Calculated properties

Mg7Ge9O24 (R3, no. 146) was studied in r²SCAN, where its bulk modulus equals 179 GPa.